Computed values

formula, space group, theory, result, measured
Sr4MnO5, Pmn21, r²SCAN+U, ρ 4.95 g/cm³; energy above the convex hull of competing phases 20 meV atom⁻¹, -
sodium lutetium sulfide (NaLuS2), "R-3m, rhombohedral", "HSE06, on r²SCAN+rVV10's cells", "strain-induced change in Eg (HSE06, 1% in-plane tension) 98 meV", -
lead(II) chloride (PbCl2), "P-6, hexagonal", r²SCAN+rVV10, total magnetic moment per atom 0.00 Bohr magnetons per atom, -
MnNiLi2O4, "Imma, orthorhombic", r²SCAN+U, highest magnetic moment on any atom 2.63 μ_B; μ0M 0.17 T; energy of the lowest non-ferromagnetic order relative to the ferromagnetic state -31 meV per magnetic atom, -
PbMg2Se3, P-3m1, r²SCAN+rVV10, ρ 5.90 g/cm³; cohesive energy per atom 3.64 eV per atom, -
Mn2CrRb3As3, "Cmme, orthorhombic", r²SCAN+rVV10, formation energy from the elements -0.56 eV per atom, -
Co2Si, Pnma, PBE, formation energy from the elements -0.44 eV per atom, "formation enthalpy = -27.6 kcal/mol (298 K, listed as formation energy)"
Nb5B2P, "P4/mbm, tetragonal", r²SCAN, total magnetic moment per atom 0.00 Bohr magnetons per atom, -
CrWI2Cl4, P-1, r²SCAN, ρ 4.20 g/cm³; energy above the convex hull of competing phases 92 meV atom⁻¹; cohesive energy per atom 3.31 eV per atom, -
U2CoO6, "P321, trigonal", r²SCAN+U, bulk modulus B0 151 GPa, -
orthorhombic yttrium chromite, -, PBE+U, volume 11.2 Å3/atom, -
BeSiO3, "Aem2, orthorhombic", "r²SCAN, harmonic", "lowest zone-center optical phonon frequency from r2SCAN (imaginary modes shown as negative) 127 cm-1; highest Γ-point phonon frequency without LO-TO splitting (r2SCAN) 1115 cm-1; lowest cell-doubling phonon frequency (r2SCAN, negative if imaginary) 68 cm-1; r2SCAN most negative phonon frequency (0 if no imaginary modes) 0 cm-1; maximum phonon wavenumber at the r2SCAN level 1192 cm-1; mode-averaged phonon frequency ω_avg from the r2SCAN meta-GGA 580 cm-1", -